Computed values

| Crystal | Symmetry | System | Method | Remark | Theoretical band gap [eV] | observed |
|---|---|---|---|---|---|---|
| rhombohedral Be₄O₇Se | R3, no. 146 | - | HSE | - | 4.75 | - |
| 1T-NbS2 | P-3m1 | - | HSE12 | - | 0.00 | NbS2 (2H, P63/mmc): band gap = 0 eV (a metal, no gap) |
| TiBi2 | Fddd | (100) surface, 8.6 Å film | HSE | - | 0.00 | - |
| (100) tetragonal Br₂Cl₄Cs₂Sn surface | I4/mmm, no. 139 | film thickness 15.0 Å | HSEsol | - | 3.51 | - |
| monoclinic AlGaN₂PSc | Cm, no. 8 | - | GGA-PBEsol | - | 0.83 | - |
| monoclinic Ga₂MgSrZn₂ | C2/m, no. 12 | - | GGA-PBEsol | - | 0.00 | - |
| (100) tetragonal GaRh₂V surface | I4/mmm, no. 139 | film thickness 3.9 Å | PBEsol+DMFT | - | 0.00 | - |
| monoclinic AuBr₂Cl₂Na₅ | C2/m, no. 12 | - | r²SCAN | - | 3.27 | - |
| tetragonal AsCu₂GaSe₄ | I4̄2m, no. 121 | - | r²SCAN | doubtful: the gap is so narrow that the bands may be crossed or inverted | 0.12 | - |
| LaPdSb2 | P4/nmm | (100) surface, 4.5 Å film | HSEsol | - | 0.00 | - |
| hexagonal GaPt₂Y | P6₃/mmc, no. 194 | - | r2SCAN-L | - | 0.00 | - |
| monoclinic aluminum antimonide (AlSb) | Cm, no. 8 | (010) surface plane, film thickness 6.4 Å | WC | - | 0.00 | bulk AlSb (sphalerite, F-43m): band gap = 1.6 eV (298 K) |